Compound & Space group & System & Method & Remark & Result & lab value \\
\hline
rutile-phase TiO₂ containing 1 Al and 1 Sb in place of Ti atoms per 8 formula units & - & lowest arrangement found, stress-free, space group Imm2, the ideal rutile cell's axes a ≤ b & DFT (LDA) & not checked against measurements & a 4.547 Å; b lattice parameter 4.547 Å; unit-cell edge length c 2.935 Å; volume per f.u. 30.34 Å3; max(abs(α − 90°), abs(β − 90°), abs(γ − 90°)) 0.1 deg & - \\
AlN in the flat-layer P6_3/mmc-type hexagonal structure (planarity imposed), 16.7% of cation sites occupied by Y & - & clamped to the wurtzite phase's (0001) plane at +3% biaxial strain, one quasi-random Al40Y8N48 cell & DFT (LDA) & not checked against measurements & lattice constant a 3.302 Å; cell parameter c 4.421 Å & - \\
Mg and Hf co-doped wurtzite GaN (8.33% and 8.33% of cation sites, respectively) & - & stress-free, one quasi-random Ga40Mg4Hf4N48 cell & r2SCAN+rVV10 & not checked against measurements & lattice constant a 3.229 Å; cell parameter c 5.189 Å & - \\
rutile (110) TiO₂/ZrO₂ SL & - & 2 and 2 cation planes in turn, stress-free, space group P-1, the ideal rutile cell's axes a ≤ b & DFT-PBEsol & not checked against measurements & a 4.750 Å; b lattice parameter 4.758 Å; unit-cell edge length c 3.125 Å; volume per f.u. 35.29 Å3; max(abs(α − 90°), abs(β − 90°), abs(γ − 90°)) 1.7 deg & - \\
La3Al & Pm-3m & - & DFT-r2SCAN & the lattice has imaginary phonons at 295 K in one or more functionals & a 4.988 Å & a = 5.093 Å (Cu3Au type) \\
wurtzite-type AlN with gadolinium substituted on 16.7% of the cation sites & - & stress-free, one quasi-random Al40Gd8N48 cell & DFT-PBEsol & not checked against measurements & lattice constant a 3.234 Å; cell parameter c 5.103 Å & - \\
AlN in the flat-layer P6_3/mmc-type hexagonal structure (planarity imposed), 16.7% of cation sites occupied by B & - & clamped to the wurtzite phase's (0001) plane at 0% biaxial strain, one quasi-random Al40B8N48 cell & DFT (LDA) & not checked against measurements & lattice constant a 3.002 Å; cell parameter c 4.700 Å & - \\
wurtzite-type AlN with dysprosium substituted on 16.7% of the cation sites & - & stress-free, one quasi-random Al40Dy8N48 cell & DFT-PBEsol & not checked against measurements & lattice constant a 3.229 Å; cell parameter c 5.083 Å & - \\
Lu-doped polar orthorhombic ZrO₂ (Pca2₁) with Lu on 6.25% of cation sites and charge-compensating vacancies on 1.56% of O sites & - & (111) film at +2% biaxial strain, one quasi-random Zr30Lu2O63 cell & DFT-r2SCAN & not checked against measurements & lattice constant a 5.331 Å; unit-cell parameter b 5.123 Å; cell parameter c 5.152 Å & - \\
Zr-substituted wurtzite Al₀.₇₅Sc₀.₂₅N (cation-site fraction 6.25%) with compensating cation vacancies (cation-site fraction 2.08%) & - & (0001) film at -1% biaxial strain, one quasi-random Al32Sc12Zr3N48 cell & DFT-r2SCAN & not checked against measurements & lattice constant a 3.246 Å; cell parameter c 5.004 Å & - \\
polar orthorhombic HfO₂ (space group 29) with a cation-site Ti fraction of 12.5% & - & (111) film at +2% biaxial strain, one quasi-random Hf28Ti4O64 cell & DFT-PBEsol & not checked against measurements & lattice constant a 5.287 Å; unit-cell parameter b 5.007 Å; cell parameter c 5.044 Å & - \\
anatase TiO2 with 1 Sn for Ti in 8 formula units & - & (101) film at +2% biaxial strain, space group Cm, the ideal anatase cell's axes & DFT-PBEsol & not checked against measurements & a 3.739 Å; b lattice parameter 3.863 Å; unit-cell edge length c 9.894 Å; volume per f.u. 35.71 Å3; max(abs(α − 90°), abs(β − 90°), abs(γ − 90°)) 1.5 deg & - \\